Computed values

## SrPdCuSb2 in No. 129
DFT-r2SCAN results
Bader partial charge averaged over Sr sites: 1.43 e
Bader partial charge averaged over Pd sites: -0.58 e
Bader partial charge averaged over Cu sites: -0.20 e
Bader partial charge averaged over Sb sites: -0.32 e

## Rb6BiSb in No. 187
r2SCAN shifted to the HSE06 gap+SOC results
computed absorption edge offset above Eg: 0.19 eV
lowest photon energy with direct absorption coefficient α_dir ≥ 10 μm⁻¹: 1.48 eV
α at 589 nm (direct transitions only): 20 per μm
photovoltaic efficiency limit of a 0.5 μm film from direct optical transitions: 2.2 %

## CePuAs2 in No. 123
r2SCAN+rVV10 results
450 nm reflectance: 34 %
550 nm reflectance: 36 %
633 nm reflectance: 37 %
650 nm reflectance: 37 %

## CsCdRhBr6 in No. 149
r2SCAN+rVV10 results
E above hull: 64 meV atom⁻¹
cohesive energy Ec: 2.89 eV/atom
density: 4.26 g/cm^3

## Sc4Ga3Sn in Pmm2
DFT-r2SCAN results
C44: 39.0 GPa
C55: 39.9 GPa
C66: 83.8 GPa

## MgSc2Te4 in No. 227
r2SCAN+rVV10 results
Bader partial charge averaged over Mg sites: 1.61 e
Bader partial charge averaged over Sc sites: 1.72 e
Bader partial charge averaged over Te sites: -1.26 e

## nickel diantimonide in No. 58
DFT-r2SCAN results
total DOS at the Fermi energy calculated with SOC: 0.41 per eV per atom

## orthorhombic antimony selenide
r2SCAN+rVV10 shifted to the HSE06 gap results
computed absorption edge offset above Eg: 0.53 eV
lowest photon energy with direct absorption coefficient α_dir ≥ 10 μm⁻¹: 2.14 eV
α at 589 nm (direct transitions only): 9.3 per μm
photovoltaic efficiency limit of a 0.5 μm film from direct optical transitions: 17.7 %

## C12H16N6O6 in No. 14
r2SCAN+rVV10 results
average volume per atom: 8.8 Å3/atom

## NiPS4 in No. 2
r2SCAN+rVV10 results
electric field gradient (EFG) Vzz at phosphorus nuclei: -1.31 ×10²¹ V/m²
EFG asymmetry parameter η at the P site: 0.40

## Sr4RhAu in No. 123
DFT-r2SCAN results
Rh 4d PDOS per atom integrated over occupied states: 9.1
centroid of the occupied Rh 4d PDOS (EF = 0): -1.49 eV
Au 5d PDOS per atom integrated over occupied states: 9.9
centroid of the occupied Au 5d PDOS (EF = 0): -4.85 eV

## BaMgGaGe2 in No. 119
DFT-r2SCAN results
unscreened Drude ħω_p: 3.98 eV
lowest principal unscreened plasma frequency: 3.02 eV
energy of the lowest plasmon mode: 12.12 eV
solar-weighted absorptance of an optically thick sample: 49 %
light transmittance τv of a 10 nm layer: 19 %
bandwidth of hyperbolic dispersion: 0.00 eV

## Sr2PdGe2 in No. 12
DFT-r2SCAN results
450 nm reflectance: 40 %
550 nm reflectance: 43 %
633 nm reflectance: 42 %
650 nm reflectance: 42 %

## FeCr2SeS3 in No. 8
DFT-r2SCAN results
computed energy gap: 0.07 eV

## TmMoO4Br in No. 2
DFT-r2SCAN results
me* (17° from [1−11]): 1.6 mₑ
me* (16° from [110]): 2.1 mₑ
me* (15° from [011]): 2.5 mₑ

## Na2In2B2P4O16(OH)2 in No. 14
DFT-r2SCAN results
In 5s PDOS per atom integrated over occupied states: 0.5
barycentre of the filled part of the In 5s band referenced to the valence band edge Ev: -5.95 eV
In 5p PDOS per atom integrated over occupied states: 0.7
barycentre of the filled part of the In 5p band referenced to the valence band edge Ev: -4.31 eV
H 1s PDOS per atom integrated over occupied states: 0.3
barycentre of the filled part of the H 1s band referenced to the valence band edge Ev: -6.26 eV

## CsTaI6 in No. 15
r2SCAN+rVV10 results
density of states effective mass for electrons: 3.3 mₑ
NC (300 K): 1.5e+20 cm⁻³
E_CB2 − E_CB1: 0.00 eV
mh*: 1.0 mₑ
density-of-states mass md* for holes: 2.0 mₑ
effective density of states for holes at T = 300 K: 6.9e+19 cm⁻³

## Sc2NiCu in No. 225
DFT-r2SCAN results
absorption cross section per unit volume of a small sphere in water from 400 to 700 nm: 23 μm²/μm³
absorption cross section per unit volume of a small sphere in water from 700 to 1350 nm: 11 μm²/μm³

## Y8C3OS4 in R-3m
DFT-r2SCAN results
interband ε2 at 0.5 eV: 5.7
interband ε2 at 0.75 eV: 1.3
interband ε2 at 1 eV: 0.75
interband ε2 at 1.25 eV: 0.50
interband ε2 at 1.5 eV: 0.75
interband ε2 at 2 eV: 4.5

## SrCuTaS4 in No. 11
r2SCAN+rVV10 results
E above hull: 105 meV atom⁻¹
cohesive energy Ec: 5.08 eV/atom
density: 4.48 g/cm^3
energy of formation including the spin-orbit interaction: -1.259 eV/atom

## CaTiIr2Ge in No. 119
DFT-r2SCAN results
electric field gradient (EFG) Vzz at calcium nuclei: 4.10 ×10²¹ V/m²
EFG asymmetry parameter η at the Ca site: 0.00
unsigned quadrupole coupling constant (QCC) of Ca: 4.04 MHz
Ca NQR frequency ν_NQR (highest line): 0.866 MHz
electric field gradient (EFG) Vzz at titanium nuclei: 0.27 ×10²¹ V/m²
EFG asymmetry parameter η at the Ti site: 0.00

## Ca5Pt in No. 12
DFT-r2SCAN results
net spin magnetic moment including spin–orbit interaction: 0.01 μB per formula unit

## Zn2InBi2 in No. 139
r2SCAN+rVV10 results
remark: metallic, and in good metals electrons carry most of the heat
Pugh's ratio B/G: 3.65
P-wave velocity VP: 2.43 km s⁻¹
shear wave velocity: 1.09 km s⁻¹
vm: 1.23 km s⁻¹
Debye temperature θD: 124 K
κ_min: 0.29 W/m·K

## At2Cl in No. 5
r2SCAN+rVV10 results
effective hole mass along a direction tilted 2° from the c axis: 1.4 mₑ
mh* along b: 1.5 mₑ
effective hole mass along a direction tilted 2° from the normal to the b–c plane: 11 mₑ

## Ce2UNpN6 in P21/c
DFT-r2SCAN results
formation energy per atom: -1.60 eV/atom

## Y3MgFe8 in No. 160
DFT-r2SCAN results
density of electronic states at εF: 0.64 per eV per atom

## Hf2ZrMo in P4/mmm
DFT-r2SCAN results
ε1 at 633 nm: -3.4
Im(ε) at 633 nm: 16

## YCo4Sn4Ge2 in No. 121
DFT-r2SCAN results
Co magnetic moment: 0.39 μB

## Sc3Co7Ni2 in No. 166
DFT-r2SCAN results
ωp: 3.45 eV
vF,rms: 2.59 ×10⁵ m/s
product of electrical resistivity ρ and carrier mean free path λ: 13.2 ×10⁻¹⁶ Ω m²
lowest plasma frequency ωp: 3.43 eV
max. plasma freq.: 3.49 eV
best-axis ρλ: 13.1 ×10⁻¹⁶ Ω m²

## Pd8GeBi2 in No. 71
DFT-r2SCAN results
Bader partial charge averaged over Pd sites: -0.21 e
Bader partial charge averaged over Ge sites: 0.57 e
Bader partial charge averaged over Bi sites: 0.57 e

## Li2CoGeO4 in Pc
r2SCAN+U results
computed smallest direct band-gap energy Eg,dir: 3.16 eV

## Sc4Pd2InGa in No. 166
DFT-r2SCAN results
interband ε2 at 3 eV: 9.2
interband ε2 at 5 eV: 13